r²SCAN+rVV10 run on Bi (0001)/B-terminated aluminium diboride-type ScB₂ (0001) stack finished: work of adhesion (capped at twice the metal surface energy) = 0.46 J m⁻²
r²SCAN+rVV10 run on Sb(0001) on B-ended HfB2(0001) (aluminium diboride structure) finished: work of adhesion (capped at twice the metal surface energy) = 0.42 J m⁻²
r²SCAN+rVV10 run on Sb (0001)/Sc-terminated aluminium diboride-type ScB₂ (112̄1) stack finished: work of adhesion (capped at twice the metal surface energy) = 0.70 J m⁻²
r²SCAN+rVV10 run on Pb(001) on OsB2(110) (ruthenium diboride structure) finished: work of adhesion (capped at twice the metal surface energy) = 1.05 J m⁻²
r²SCAN+rVV10 run on K (110)/FeB-type HfSi (210) stack finished: work of adhesion (capped at twice the metal surface energy) = 0.31 J m⁻²